Simulation summary

When intermetallic V2Ir3In [P4/mmm] is calculated with DFT-r2SCAN, the unit-cell parameter a is 2.835 angstrom, the lattice constant c is 10.97 angstrom, the ρ is 14.94 g/cm3, the average nearest-neighbour interatomic distance is 2.642 angstrom and the average distance between In and its 12 nearest neighbours is 2.873 angstrom.
When CsTlTaSI5 [Imm2] is calculated with r²SCAN+rVV10+SOC (remark: doubtful), the electron effective mass m* is 0.85 m_0.
When ordered Zr0.75Ti0.25O2 [P-43m] ((001) plane strained biaxially by +1.6%) is calculated with DFT-r2SCAN, the strain energy per atom is 7.239 meV/atom and the mean in-plane stress σ_∥ (positive = tensile) is 6.484 GPa.
We ran PET-OMat-S (machine-learned potential) on manganous oxide (MnO) [R3m] (remark: doubtful: it relaxed to a cell whose proportions differ from the given one's by over 8%) and found that its frequency of the highest optical mode at Γ in the computed cell is 457.4 cm^-1.
When cubic trihafnium tetranitride [I-43d] (+3% strain applied along the [110] axis) is calculated with LC-ωPBE, the calculated minimum direct band gap is 6.768 eV. Measurements on unstrained Hf3N4 (cubic (c-Hf3N4), I-43d) find a band gap of 1.8 eV.
When diindium pentatelluride (In2Te5) [I4/m] ((001) plane strained biaxially by -3%) is calculated with DFT-HSE06, the frequency of the lowest Γ-point optical mode (negative values denote imaginary frequencies) is 44.57 cm^-1.
We ran DFT-r2SCAN on MgAl3O (magnesium aluminum oxide) [Pm-3m] and found that its frequency of the lowest Γ-point optical mode (negative values denote imaginary frequencies) is -330.8 cm^-1.
When ordered CaTe0.25Se0.75 [Pm-3m] is calculated with WC, the calculated E_gap is 1.81 eV.